Simulation summary

crystal & space group & method & result & lab value \\
\hline
InBeAs & P6_3/mmc & PBE & density 5.231 g/cm³; mean distance to the nearest neighbour 2.581 Å; lattice constant a 3.820 Å; lattice constant c 9.984 Å; mean distance from the In site to its 12 nearest neighbours 3.331 Å & - \\
BaCaHf2O6 & P4/mmm & PBE & density 7.320 g/cm³; lattice constant a 4.151 Å & - \\
CdMg3F8 & C2/m & PBEsol & density 3.915 g/cm³; mean distance to the nearest neighbour 2.005 Å; lattice constant a 9.370 Å; lattice constant b 6.359 Å; lattice constant c 4.803 Å; β of the conventional cell 90.72 ° & - \\
HfSnS2Se2 & P3m1 & rev-vdW-DF2 & density 5.967 g/cm³; mean distance to the nearest neighbour 2.626 Å; lattice constant a 3.722 Å; lattice constant c 24.09 Å; mean distance from the Hf site to its 6 nearest neighbours 2.619 Å & - \\
La2GaAlSe6 & C2/m & LDA & density 6.015 g/cm³; mean distance to the nearest neighbour 2.560 Å; lattice constant a 11.38 Å; lattice constant b 6.793 Å; lattice constant c 7.200 Å; β of the conventional cell 122.7 ° & - \\
rock-salt ZrN & Fm-3m & PBEsol & density 7.399 g/cm³; mean distance to the nearest neighbour 2.277 Å; lattice constant a 4.554 Å; shortest distance from Zr to another atom 2.277 Å & density 7.09 g/cm³ (cubic, 298 K), a = 4.585 Å (fcc metal lattice, 298 K) \\
Hf3TiS8 & I-42m & PBEsol & density 5.931 g/cm³; mean distance to the nearest neighbour 2.424 Å; lattice constant a 6.095 Å; lattice constant c 12.66 Å; mean distance from the Ti site to its 4 nearest neighbours 2.305 Å & - \\
InAlN2 & Pna21 & PBEsol & density 5.549 g/cm³; mean distance to the nearest neighbour 1.955 Å; lattice constant a 5.714 Å; lattice constant b 6.635 Å; lattice constant c 5.362 Å; shortest distance from In to another atom 2.145 Å & - \\